Simulation summary

orthorhombic ordered RhGe0.5Si0.5 (Pmn21, No. 31) / r²SCAN / electrons per atom (filled shells, Si 3p): 2.6 / band centre from the Fermi level (filled shells, Si 3p): -4.09 eV
tetragonal CrMn2Co (P4/mmm, No. 123) / r²SCAN / log moment slope with log volume: 0.87 / hydrostatic bulk modulus: 119 GPa
NiTe2 (Pa-3) / r²SCAN (remark: metallic, and in good metals electrons carry most of the heat) / bulk over shear modulus: 1.11 / longitudinal sound speed: 3.79 km/s / transverse sound speed: 2.42 km/s / mean sound speed: 2.66 km/s / Debye temperature: 280 K / minimum lattice thermal conductivity: 0.60 W/(m K)
tetragonal NdMnGeH (P4/nmm, No. 129) / r²SCAN / largest spin moment within a sphere without 4f moments: 3.73 μB